* Ti2Pd9In [P4/mmm, no. 123]: DFT (r2SCAN) interband ε2 at 0.5 eV 31, interband ε2 at 0.75 eV 24, interband ε2 at 1 eV 32, interband ε2 at 1.25 eV 40, interband ε2 at 1.5 eV 53, interband ε2 at 2 eV 42
* Sr2Ag6P5 [I4/mmm, no. 139]: DFT (r2SCAN) interband ε2 at 3 eV 9.7, interband ε2 at 5 eV 8.5
* YbCr2Al20 [Fd-3m, no. 227]: DFT (r2SCAN) interband ε2 at 3 eV 22, interband ε2 at 5 eV 6.3
* WPt9Ga2 [P4/mmm]: DFT (r2SCAN) interband ε2 at 3 eV 23, interband ε2 at 5 eV 7.8
* Y2Sc3Si4 [P2_1/c, no. 14]: DFT (r2SCAN) interband ε2 at 0.5 eV 50, interband ε2 at 0.75 eV 25, interband ε2 at 1 eV 15, interband ε2 at 1.25 eV 16, interband ε2 at 1.5 eV 20, interband ε2 at 2 eV 17
* IrNb3S8 [C2/m, no. 12]: r²SCAN+rVV10 interband ε2 at 3 eV 5.4, interband ε2 at 5 eV 9.7
* NiRh6Ir5 [Cmmm, no. 65]: DFT (r2SCAN) interband ε2 at 3 eV 17, interband ε2 at 5 eV 4.5
* C20H20F6O4PS8 [P-1]: r²SCAN+rVV10 interband ε2 at 3 eV 2.1, interband ε2 at 5 eV 2.3
* Ca3Al4Si2 [C2/m, no. 12]: DFT (r2SCAN) interband ε2 at 0.5 eV 17, interband ε2 at 0.75 eV 13, interband ε2 at 1 eV 14, interband ε2 at 1.25 eV 9.6, interband ε2 at 1.5 eV 10, interband ε2 at 2 eV 17
* Ba2LaB18 [P4/mmm, no. 123]: DFT (r2SCAN) interband ε2 at 3 eV 5.5, interband ε2 at 5 eV 7.4
* Sc2Au [Pnma]: DFT (r2SCAN) interband ε2 at 3 eV 13, interband ε2 at 5 eV 4.7
* TaNb2Pd [Cmmm, no. 65]: DFT (r2SCAN) interband ε2 at 3 eV 16, interband ε2 at 5 eV 14
* YAgAl3 [I-4m2, no. 119]: DFT (r2SCAN) interband ε2 at 0.5 eV 50, interband ε2 at 0.75 eV 24, interband ε2 at 1 eV 28, interband ε2 at 1.25 eV 23, interband ε2 at 1.5 eV 23, interband ε2 at 2 eV 23
* Y6Ir5Cu [Immm, no. 71]: DFT (r2SCAN) interband ε2 at 0.5 eV 105, interband ε2 at 0.75 eV 70, interband ε2 at 1 eV 44, interband ε2 at 1.25 eV 27, interband ε2 at 1.5 eV 17, interband ε2 at 2 eV 10
* PdAu6Zn8 [R-3, no. 148]: DFT (r2SCAN) interband ε2 at 3 eV 7.0, interband ε2 at 5 eV 4.9
* BaAuF [Cmcm]: r²SCAN+rVV10 interband ε2 at 0.5 eV 1.6, interband ε2 at 0.75 eV 0.53, interband ε2 at 1 eV 0.29, interband ε2 at 1.25 eV 0.20, interband ε2 at 1.5 eV 0.22, interband ε2 at 2 eV 3.8
* La3AsS2 [Immm, no. 71]: r²SCAN+rVV10 interband ε2 at 3 eV 4.3, interband ε2 at 5 eV 5.4
* NaCuTiSeS2 [Cmcm, no. 63]: DFT (r2SCAN) interband ε2 at 3 eV 4.0, interband ε2 at 5 eV 3.5
* Hf2Zr2C3 [C2/m, no. 12]: DFT (r2SCAN) interband ε2 at 0.5 eV 23, interband ε2 at 0.75 eV 14, interband ε2 at 1 eV 16, interband ε2 at 1.25 eV 19, interband ε2 at 1.5 eV 18, interband ε2 at 2 eV 12
* Sc2PtSn2 [C2/m, no. 12]: DFT (r2SCAN) interband ε2 at 3 eV 14, interband ε2 at 5 eV 9.5
* Pd8In2Sn [C2/m]: DFT (r2SCAN) interband ε2 at 3 eV 9.3, interband ε2 at 5 eV 6.2
* Pt2PTe2 [P63/mmc]: r²SCAN+rVV10 interband ε2 at 0.5 eV 90, interband ε2 at 0.75 eV 78, interband ε2 at 1 eV 39, interband ε2 at 1.25 eV 24, interband ε2 at 1.5 eV 21, interband ε2 at 2 eV 23
* BaIn3Ga [Cmcm, no. 63]: DFT (r2SCAN) interband ε2 at 3 eV 14, interband ε2 at 5 eV 4.2
* FeCu3 [R-3m]: DFT (r2SCAN) interband ε2 at 0.5 eV 53, interband ε2 at 0.75 eV 30, interband ε2 at 1 eV 27, interband ε2 at 1.25 eV 23, interband ε2 at 1.5 eV 14, interband ε2 at 2 eV 12
* SrCu [P63/mmc]: r²SCAN+rVV10 interband ε2 at 3 eV 4.3, interband ε2 at 5 eV 2.2
* Y2TaIr4Ge3 [P-4m2, no. 115]: DFT (r2SCAN) interband ε2 at 0.5 eV 58, interband ε2 at 0.75 eV 27, interband ε2 at 1 eV 23, interband ε2 at 1.25 eV 17, interband ε2 at 1.5 eV 15, interband ε2 at 2 eV 14
* Sr2AgIn2 [Amm2, no. 38]: DFT (r2SCAN) interband ε2 at 0.5 eV 53, interband ε2 at 0.75 eV 33, interband ε2 at 1 eV 34, interband ε2 at 1.25 eV 23, interband ε2 at 1.5 eV 11, interband ε2 at 2 eV 8.6
* YMgAu2 [Fm-3m, no. 225]: DFT (r2SCAN) interband ε2 at 0.5 eV 70, interband ε2 at 0.75 eV 42, interband ε2 at 1 eV 17, interband ε2 at 1.25 eV 8.5, interband ε2 at 1.5 eV 6.3, interband ε2 at 2 eV 4.7
* Sc5Ni4Ge4Si2 [Immm]: DFT (r2SCAN) interband ε2 at 0.5 eV 42, interband ε2 at 0.75 eV 28, interband ε2 at 1 eV 25, interband ε2 at 1.25 eV 23, interband ε2 at 1.5 eV 22, interband ε2 at 2 eV 21
* LaNiSiH [P4/nmm]: DFT (r2SCAN) interband ε2 at 0.5 eV 17, interband ε2 at 0.75 eV 26, interband ε2 at 1 eV 12, interband ε2 at 1.25 eV 6.2, interband ε2 at 1.5 eV 5.5, interband ε2 at 2 eV 17
* IrPd2Al3 [P4/mmm, no. 123]: DFT (r2SCAN) interband ε2 at 0.5 eV 46, interband ε2 at 0.75 eV 40, interband ε2 at 1 eV 22, interband ε2 at 1.25 eV 13, interband ε2 at 1.5 eV 13, interband ε2 at 2 eV 7.7
* Rh3Pt5 [P4/mmm]: DFT (r2SCAN) interband ε2 at 3 eV 13, interband ε2 at 5 eV 4.4